Computed values

Within r²SCAN+rVV10, the (0001) surface of As9F (R3) is found to have a γ_surf of 0.0 J/m². Ge1 O6 Ru1 Ti1 (Pc, #7) was studied in r²SCAN, where its highest magnetic moment on any atom equals 1.00 Bohr magnetons and its energy advantage of parallel spin alignment over the best alternative arrangement equals -177 meV per magnetic atom. A (331) slab of Fe1 Pd6 Rh1 (Fm3̄m, #225) was studied in r²SCAN, where its γ_surf equals 1.9 J/m². Within r²SCAN, BaCaSn2Ge2 (P-3m1) is found to have an average volume per atom of 29 Å³/atom. S7 Ti1 V2 (P1̄, #2) was studied in r²SCAN+rVV10 (remark: the magnetic order is undecided), where its net magnetic moment μ equals 0.1 Bohr magnetons per atom. Within r²SCAN+rVV10, Y2Co2Se5 (C2/c) is found to have a calculated Eg^dir of 1.12 eV. Within r²SCAN+rVV10, Au3 P2 Y1 (P3̄m1, #164) is found to have a mass density of 10.94 g/cm3, an energy relative to the most stable decomposition products of 213 meV per atom, a crystal binding energy relative to isolated atoms of 4.27 eV atom⁻¹ and a D(EF) of 0.36 per eV per atom. Within r²SCAN+U, Mo1 Na1 O2 (R3̄m, #166) is found to have a net magnetic moment μ of 0.0 Bohr magnetons per atom.